First-principles data

ωB97X-D3(BJ) gives gaseous TiMeCl⁻ (doublet, anion of: chloro(methyl)titanium) (remark: a ground state's spin is unsure) a zero-point energy correction of 0.905 eV, a lowest harmonic vibrational frequency of 47 cm-1 and a highest harmonic frequency of 3083 cm-1. r2SCAN+rVV10 predicts that non-polar orthorhombic (Pbcn) Hf0.5Zr0.5O2 with Ce on 3.12% of the cation sites (stress-free, one quasi-random Zr16Hf15CeO64 cell) (remark: not checked against measurements) has an energy above the polar orthorhombic phase (Pca2_1) of 87.5 meV per formula unit. transition-state theory on r2SCAN+rVV10 predicts that the reaction P-O + H2 → P-H + H-O of one molecule with one P-O bond in borophosphosilicate glass with a 3:2:14 molar ratio of boron to phosphorus to silicon (model composition Si28B6P4O75) (attack on P with 4 O ligands, at one bond of length 1.58 Å selected for a low TS, leaving O attached to 1 P and 1 Si at 122° relative to the bond) (remark: not checked against measurements; the glass is a bond-switching model; the highest of 3 saddles; the H passes by way of another atom; a higher saddle may lie on the way; no tunnelling or back reaction) has a log10(A/s⁻¹) at 900 °C (ZPE term included in A) of 10.4. ωB97M-V/SMD//B3LYP-D4 gives the aqueous cleavage of the P-O bond of PO(OH)2-OSi(OH)3 (a cluster model of phosphosilicate glass) by HF with H3O⁺ (3 further explicit waters, etchant at 1 mol/L, its parts already together, associative path) (remark: this method missed its lab check; the change with temperature is unreliable) a Gibbs energy of activation at 80 °C taken as the largest increase from the reactants or any preceding minimum of 104.9 kJ/mol and a log10(k_Eyring/s⁻¹) per bond at 80 °C with 1 mol/L pre-associated etchant of -2.6. transition-state theory on optB88-vdW//r2SCAN+rVV10 gives the reaction O-H* + MoCl5 → O-MoCl4* + HCl at a full inhibitor layer of HCOOH (bound by HCOOH + OH* → CHO2* + H2O; 4.5 per nm²), less one molecule per cell, on amorphous Al2O3 with 7.2 OH per nm² (1.11 nm² cell, gas at 10 Pa) (remark: not checked against measurements; one patch of a glass that a learned potential made; the slab has a lower form; with estimated vibrations) an Ea(from adsorbed state, 400 °C) in the Arrhenius rate law of 2.05 eV, a log10 of the first-order rate constant for reaction of the adsorbed species, in s⁻¹, at 400 °C of -2.2, a log10 of the reverse rate constant in s⁻¹ at 400 °C of 5.2 and a log10 of the reaction probability at 400 °C of -8.0. HSE06 on r2SCAN geometries gives an O atom (bonded to 2 In, 1 Ga and 1 Zn; to 1 In, 1 Ga and 1 Zn without the defect; 3.91 Å from the defect) at an O vacancy holding one H (charge +1; as H on metal; the missing O was bonded to 2 In and 2 Ga; nearest metals In at 2.0 Å, Ga at 2.3 Å, In at 2.3 Å, Ga at 2.4 Å and In at 2.9 Å) in amorphous In-Ga-Zn oxide (In:Ga:Zn = 3:2:1) (remark: such values missed their lab check; a learned potential made the glass) a ¹⁷O quadrupolar coupling constant C_Q of 2.94 MHz. DD-r2SCAN gives a cadmium-on-aluminum substitution in AlN (global-minimum configuration found for each charge state) (remark: not checked against measurements) a trace of the relaxation volume tensor for q = -1, EF at the VBM of 10.4 Å3, a relaxation volume for q = -1, EF at the CBM of 3.4 Å3, a slope of defect formation energy vs. (001) biaxial tensile strain, charge state -1, Fermi level at VBM of -311 meV/% and a dE^f/dε under [100] uniaxial tension, charge state -1, EF = EV of -111 meV/%. PBE0-D3(BJ)//ωB97X-D3(BJ) predicts that the GeH3 + rearranged NiPr2⁺ + 2e⁻ channel in the electron ionization of gas-phase GeH3(NiPr2) (remark: not checked against measurements) has a thermodynamic energy threshold E_thr at 0 K of 7.95 eV. transition-state theory on HSE06-D3(BJ)//r2SCAN+rVV10 with a ωB97M-V cluster correction predicts that the etch step (*Si)2(*SiH)Si(NH2) + HF(g) → (*Si)2SiF(NH2) + *SiH2 (HF breaking the Si-Si dimer bond) on dimerized Si(100)-(2×1) with one terminal Si-H bond per dimer atom (1.18 nm² surface cell) (remark: r2SCAN+rVV10 missed its lab check on barriers) has a log₁₀ of the barrier-crossing rate (s⁻¹ per free site) from the gas phase at 25 °C and 1 Torr of -17.2, a log₁₀ of the barrier-crossing rate (s⁻¹ per free site) from the gas phase at 250 °C and 1 Torr of -8.5, a log₁₀ of the barrier-crossing rate (s⁻¹ per free site) from the gas phase at 600 °C and 1 Torr of -3.8, a log10 of the rate constant in s⁻¹ for reaction from the adsorbed state at 25 °C of -14.2, a log10 of the rate constant in s⁻¹ for reaction from the adsorbed state at 250 °C of -2.3 and a log10 of the rate constant in s⁻¹ for reaction from the adsorbed state at 600 °C of 4.0. optB88-vdW//rev-vdW-DF2 gives the reaction Mo(CH2CHCH2)Cp(CO)2* → Mo(CH2CHCH)Cp(CO)2* + H* on Mo(110) precovered with 11.4 H per nm² (surface cell area 1.75 nm²) (remark: the same calculation in rev-vdW-DF2 missed its lab check on clean surfaces' barriers) a saddle-point energy with respect to the gaseous reactant of -2.62 eV and a change in apparent activation energy relative to the clean surface, both measured from the gas phase of 1.48 eV. ωB97M-V//PBE0-D3(BJ) gives gaseous IrCp(C2Me2)(CO) (C2Me2: 2-butyne) a spin multiplicity 2S+1 of the electronic ground state of 1. ωB97M-V//ωB97X-D3(BJ) gives the gas-phase dissociation Rh(MeCp)(cod)⁻ → Rh(cod) + MeCp⁻ (cod: 1,5-cyclooctadiene) (remark: not checked against measurements; the ion is at best metastable) a ΔE of dissociation at 0 K of 2.00 eV. RPBE on rescaled r2SCAN geometries predicts that an unsupported (100) film with a thickness of 1.29 nm, made of AlNi [Pm-3m] (9 atomic layers thick, Al-terminated top and bottom, top side covered with 6.1 ordered H adatoms per nm²) (remark: this method missed its lab check on elements' work functions) has an average work function of the top and bottom surfaces of 4.33 eV. DFT-HSE06 predicts that N substituting for O, with H added, near the a-Al2O3/a-InGaZnO4 interface (2.7 angstroms inside the InGaZnO4 (amorphous) from interface 2) (remark: one site in one model; this method missed its lab check) has an isotropic hyperfine coupling constant A_iso of the 14N nucleus with the most spin density, charge state +1 of 28.2 MHz. DFT-r2SCAN gives an O atom (bonded to 1 In and 2 Ga; 3.61 Å from the defect) at interstitial H (charge -1; as H on metal; nearest metals Ga at 1.7 Å, Zn at 1.7 Å, In at 3.0 Å, Ga at 3.0 Å and In at 3.2 Å) in amorphous indium gallium zinc oxide with an atomic ratio of In:Ga:Zn = 2:2:1 (remark: such values missed their lab check; a learned potential made the glass; usually not the lowest form at this charge; includes a lasting rearrangement of the glass; the sign means little, as η is near 1) a ¹⁷O quadrupolar coupling constant C_Q of 3.28 MHz and a ηQ of 0.92. HSE06 on r2SCAN geometries predicts that an O atom (bonded to 1 Ga and 2 Zn; 2.95 Å from the defect) at interstitial H (charge -1; as H on metal; nearest metals Zn at 1.6 Å, Zn at 1.6 Å, In at 2.7 Å, Zn at 3.1 Å and Zn at 3.2 Å) in amorphous In-Ga-Zn oxide (In:Ga:Zn = 1:3:6) (remark: such values missed their lab check; a learned potential made the glass; usually not the lowest form at this charge; includes a lasting rearrangement of the glass) has a ¹⁷O quadrupolar coupling constant C_Q of 5.46 MHz. HSE06 on r2SCAN geometries predicts that an O atom (bonded to 1 In, 1 Ga and 2 Zn at 1.85 to 2.24 Å) in non-crystalline InGaZnO4 (no defects, quench #2) (remark: such values missed their lab check; a learned potential made the glass; the sign means little, as η is near 1) has a ¹⁷O quadrupolar coupling constant C_Q of -2.79 MHz. PBE0-D3(BJ)//ωB97X-D3(BJ) gives the gas-phase dissociative ionization e⁻ + Hf(OiPr) → Hf + OiPr⁺ (rearranged) + 2 e⁻ (remark: not checked against measurements; an atom's spin-orbit lowering may be too small) a thermodynamic energy threshold E_thr at 0 K of 10.84 eV. transition-state theory on r2SCAN+rVV10 predicts that the reaction GeH4(g) → GeH3* + H* (dissociative adsorption) at the two atoms of one dimer (bare Si and bare Si) on adsorbate-free Si(001)-2×1 with one Sn atom on the nearest crystallographically similar top site not bonded to the site (2.36 nm² surface cell) (remark: this method missed its lab check on barriers) has a log10 of the rate constant in s⁻¹ from the adsorbed state at 800 °C of 10.6 and a log10 of the rate constant in s⁻¹ from the adsorbed state at 1000 °C of 10.8. RPBE//rev-vdW-DF2 predicts that SiCl2* → SiCl* + Cl* on O-precovered Co/Si-terminated CoSi(100) (10.2 O/nm²) (surface cell area 1.17 nm²) (remark: the layer has a lower arrangement that the search missed; the saddle has no imaginary mode on a rigid slab; the surface itself rearranges; the layer rearranges into a lower form than its reference; may include a further rebuilding of the surface) has a saddle-point energy with respect to the gaseous reactant of -1.19 eV and a change in apparent activation energy relative to the clean surface, both measured from the gas phase of 0.17 eV. r2SCAN+rVV10 predicts that AsEt3 adsorbed on α-cristobalite SiO2(101) with 4.9 single silanols per nm² (adsorbed without dissociation, 0.61/nm²) (remark: this method missed its lab check) has an adsorption energy (negative if bound) of -0.71 eV. r2SCAN+rVV10 gives the reaction O-H* + RuCpEt(CO)2 → O-Ru(C5H5)(CO)2* + C2H6 (RuCpEt(CO)2 = dicarbonyl(cyclopentadienyl)(ethyl)ruthenium) on a-TiO2 with an OH site density of 4.1 sites/nm² (1.46 nm² supercell) (remark: this method missed its lab check on barriers; one patch of a glass that a learned potential made) a barrier height measured from the adsorbed state of 1.13 eV and an ETS relative to the separated reactants of 0.16 eV. RPA@PBEsol//r2SCAN+rVV10 predicts that SiH4 adsorbed on hydroxylated monoclinic HfO2(001), with 7.6 bridging OH per nm² (coverage 0.95 per nm², intact) (remark: not checked against measurements) has an adsorption energy (negative if bound) of -0.21 eV. DFT (LDA) predicts that wurtzite Al0.75Sc0.25N with 2.08% Zn on the cation sublattice and 2.08% O on the anion sublattice (stress-free, Al35Sc12ZnN47O SQS supercell, one configuration) has a piezoelectrically stiffened longitudinal sound velocity along the c axis of 9.03 km s⁻¹. LC-ωPBE-D3(BJ)/SMD//B3LYP-D4 with no outer waters and a literature proton hydration energy predicts that the reaction [MgF(H2O)5]⁺(aq) ⇌ [MgF(OH)(H2O)4](aq) + H⁺(aq) (remark: the same calculation in ωB97M-V/SMD missed its lab check; the method's mean absolute error on like measurements is 4.1 log units) has a pK_a at 25 °C of 16.5. rev-vdW-DF2//r2SCAN+rVV10 predicts that CHF3 adsorbed on 4H-SiC(0001), with one OH on each top Si atom (coverage 1.02 per nm², intact) (remark: not checked against measurements; an idealized termination) has an adsorption energy (negative if bound) of -0.19 eV. LAK ΔSCF on r2SCAN geometries gives a Mo atom (bonded to 1 O at 2.08 Å, 9 Mo at 2.63 to 3.14 Å and 1 Al at 3.04 Å; in the electrode's outer plane) in a stack of Mo(110)/a-Al2O3/Mo(110) (remark: atoms' shifts narrowly missed their lab check; one small model of the interface; the stack has a lower, rebuilt form) a Mo 3d5/2 BE (vs. EF, calibrated to one measured line) of 228.22 eV and a Mo 3d binding energy shift relative to the average peak position in the electrode interior of 0.10 eV. LDA on r2SCAN+rVV10 geometries gives a wurtzite AlN(0001) thin-film capacitor with its top and bottom V(110) electrodes shorted together (tFE = 8 cation layers, V (bcc) strained to the FE, abrupt interfaces, single domain) (remark: the same calculation in r2SCAN+rVV10 missed its lab check; includes any change in the interface's bonding) a change in electron Schottky barrier height on polarization reversal (P away from minus toward the electrode) of -0.94 eV. B2GP-PLYP-D3(BJ)//ωB97X-D3(BJ) gives the gas-phase dissociative electron attachment e⁻ + WCl5(NCMe) → WCl4(NCMe)⁻ + Cl (NCMe: acetonitrile) (remark: not checked against measurements) a thermodynamic energy threshold E_thr at 0 K of 0.97 eV. r2SCAN+rVV10 gives HCl adsorbed on Ge(111), with one Cl on each top Ge atom (coverage 0.80 per nm², intact) an E_def(surface) of 0.00 eV, a molecular deformation energy on adsorption of 0.00 eV, an interaction energy between the deformed adsorbate and the deformed surface of -0.16 eV, a nonlocal vdW term of the adsorption energy of -0.07 eV, a change in zero-point energy upon adsorption of 0.02 eV and an ω_max of the adsorbate (harmonic) of 2921 cm-1. r2SCAN+rVV10 predicts that dichlorobis(cyclopentadienyl)hafnium adsorbed on a full inhibitor layer of butanethiol (bound by BuSH → C4H9* + S* + ½ H2; 2.7 per nm²) on bare W(110) (1.48 nm² cell) (remark: not checked against measurements) has an adsorption energy for molecular (undissociated) adsorption, negative if favourable of -0.90 eV. transition-state theory on rev-vdW-DF2//r2SCAN+rVV10 gives the reaction Ru(EtCp)2 → C14H17Ru* + H* (by C-H scission; Ru(EtCp)2 = bis(ethylcyclopentadienyl)ruthenium) at a full inhibitor layer of aniline (bound by aniline → C6H6N* + ½ H2; 2.0 per nm²) on Co(0001) (clean surface) (lateral cell area 1.47 nm², under 10 Pa of gas) (remark: not checked against measurements; the inhibitors move aside, over an unknown barrier; with estimated vibrations) an Ea(from adsorbed state, 250 °C) in the Arrhenius rate law of 0.99 eV, a log10 of the first-order rate constant for reaction of the adsorbed species, in s⁻¹, at 250 °C of 3.6, a log10 of the reverse rate constant in s⁻¹ at 250 °C of 4.1 and a log10 of the reaction probability at 250 °C of -6.1.